Q: What does r2SCAN meta-GGA give for O_i in Ti2CN (space group I41/amd, tetragonal) (kick-out configuration with O on the N site, in equilibrium with 1 bar O2, provided no compound precipitates) (remark: not checked against measurements; the lowest interstitial has a host atom off its site, which may take a high barrier to reach; in the undisturbed crystal it would dissolve less, bind to vacancies much more strongly and perhaps move faster)?
A: The log10 of the oxygen solubility (atoms per host atom) at 100 °C is -14.3, the log10 of the oxygen solubility (atoms per host atom) at 400 °C is -9.8 and the log10 of the oxygen solubility (atoms per host atom) at 800 °C is -7.7.